DFT results

unsupported (-111) nanosheet comprising 6 cationic layers of m-ZrO<sub>2</sub> (P21/c), bare surfaces, 1 Sn at Zr sites per 44 Å² cell, dopants in the surface cation layer by LDA on r²SCAN+rVV10 geometries (remark: the same calculation in r2SCAN+rVV10 missed its lab check) → segregation energy from the film's middle (negative if favorable) -0.351 eV per Sn